First-principles data

Mg$_{2}$AlIn$_{3}$S$_{8}$ (R$\bar{3}$m, rhombohedral)
functional: PET-OMAD-S (machine-learned potential)
G$_{H}$: 25.50 GPa
Young's modulus (Voigt–Reuss–Hill average): 68.18 GPa
maximum phonon frequency at Γ (simulation cell): 361.6 cm-1
mixing energy relative to MgIn$_{2}$S$_{4}$ and MgAl$_{2}$S$_{4}$ in the Fd$\bar{3}$m structure: 11.01 meV/atom

Ba4Mg2In2SiGe3 (Fmm2)
functional: PET-MAD-S 1.6 (machine-learned potential)
G$_{H}$: 28.11 GPa
Young's modulus (Voigt–Reuss–Hill average): 67.68 GPa
maximum phonon frequency at Γ (simulation cell): 341.6 cm-1
mixing energy relative to Ba$_{2}$MgInGe$_{2}$ and Ba$_{2}$MgInSi$_{2}$ in the Pmm2 structure: 1.191 meV/atom

In3P2As (I-4m2)
functional: PET-OMat-S (machine-learned potential)
G$_{H}$: 29.05 GPa
Young's modulus (Voigt–Reuss–Hill average): 73.90 GPa
c$_{11}$: 99.34 GPa
c$_{12}$: 21.62 GPa
c$_{13}$: 41.22 GPa
c$_{33}$: 78.94 GPa

Hf$_{2}$SnSiO$_{8}$ (I$\bar{4}$m2, tetragonal)
functional: MACE-MPA-0 (machine-learned potential)
G$_{H}$: 52.60 GPa
Young's modulus (Voigt–Reuss–Hill average): 145.0 GPa
maximum phonon frequency at Γ (simulation cell): 918.3 cm-1
Hill-averaged Poisson ratio: 0.378
aggregate compressional wave velocity V$_{P}$: 6.142 km s⁻¹
speed of sound (shear waves, polycrystal): 2.718 km s⁻¹

Li$_{6}$Cl$_{4}$IBr (Cmmm, orthorhombic)
functional: r²SCAN+D3(BJ)
G$_{H}$: 21.39 GPa
Young's modulus (Voigt–Reuss–Hill average): 52.42 GPa
Hill-averaged Poisson ratio: 0.226
aggregate compressional wave velocity V$_{P}$: 4.598 km s⁻¹
speed of sound (shear waves, polycrystal): 2.737 km s⁻¹
Debye temperature (elastic): 338.6 K

AlGa3As3Sb (Pmm2)
functional: GGA-PBEsol
G$_{H}$: 38.82 GPa
Young's modulus (Voigt–Reuss–Hill average): 97.21 GPa
maximum phonon frequency at Γ (simulation cell): 352.2 cm-1
mixing energy relative to Al$_{4}$As$_{3}$Sb and Ga$_{4}$As$_{3}$Sb in the Pmm2 structure: -6.170 meV/atom
Hill-averaged Poisson ratio: 0.252
empirical Vickers hardness estimate: 5.862 GPa

InAlPSb (P3m1, trigonal)
functional: PET-OMat-S (machine-learned potential)
G$_{H}$: 27.32 GPa
Young's modulus (Voigt–Reuss–Hill average): 69.72 GPa
c$_{11}$: 90.79 GPa
c$_{12}$: 36.54 GPa
c$_{13}$: 25.26 GPa
c$_{33}$: 111.9 GPa

TaNb$_{2}$Co$_{8}$Al (Cm, monoclinic)
functional: MACE-MPA-0 (machine-learned potential)
G$_{H}$: 83.82 GPa
Young's modulus (Voigt–Reuss–Hill average): 223.8 GPa
maximum phonon frequency at Γ (simulation cell): 405.9 cm-1
mixing energy relative to Ta$_{3}$Co$_{8}$Al and Nb$_{3}$Co$_{8}$Al in the C2/m structure: -1.585 meV/atom
Hill-averaged Poisson ratio: 0.335
aggregate compressional wave velocity V$_{P}$: 5.917 km s⁻¹

Ge$_{3}$Sn$_{3}$N$_{8}$ (P$\bar{6}$, hexagonal)
functional: GGA-PBEsol
G$_{H}$: 51.80 GPa
Young's modulus (Voigt–Reuss–Hill average): 132.4 GPa
c$_{11}$: 157.7 GPa
c$_{12}$: 77.84 GPa
c$_{13}$: 38.02 GPa
c$_{33}$: 280.5 GPa

InAlO3 (R32)
functional: GGA-PBEsol
G$_{H}$: 90.11 GPa
Young's modulus (Voigt–Reuss–Hill average): 235.2 GPa
c$_{11}$: 355.2 GPa
c$_{12}$: 169.9 GPa